Calculated properties

monoclinic BaAg(SeO3)2 [C2/c, #15]; r²SCAN; electron density of states mass: 8.1 m_e; effective density of conduction states at 300 K: 5.8e+20 per cm³; distance to the next conduction band of its spin: 0.00 eV; hole mass: 15 m_e; hole density of states mass: 11 m_e; effective density of valence states at 300 K: 9e+20 per cm³
triclinic (N2H5)4(P4O12) [P-1, #2]; r²SCAN+rVV10; electron density of states mass: 0.89 m_e; effective density of conduction states at 300 K: 2.1e+19 per cm³; distance to the next conduction band: 1.37 eV; hole mass: 11 m_e; hole density of states mass: 9.3 m_e; effective density of valence states at 300 K: 7.2e+20 per cm³
C11H8CdClN3S [P-1]; r²SCAN+rVV10; electron density of states mass: 7.9 m_e; effective density of conduction states at 300 K: 5.6e+20 per cm³; distance to the next conduction band: 0.10 eV; hole mass: 5.9 m_e; hole density of states mass: 6.0 m_e; effective density of valence states at 300 K: 3.7e+20 per cm³
SrCeMoN4 [P21/m]; r²SCAN; electron density of states mass: 15 m_e; effective density of conduction states at 300 K: 1.5e+21 per cm³; distance to the next conduction band: 0.00 eV; hole mass: 2.3 m_e; hole density of states mass: 3.7 m_e; effective density of valence states at 300 K: 1.8e+20 per cm³